| Crystal | Symmetry | Functional | Co spin moment magnitude (with SOC) [μB] | Ni spin moment magnitude (with SOC) [μB] | Pt spin moment magnitude (with SOC) [μB] | net spin magnetic moment including spin–orbit interaction [μB per formula unit] |
|---|---|---|---|---|---|---|
| CoNi3Pt4 | I4/mmm | r2SCAN | 2.22 | 0.97 | 0.38 | 6.32 |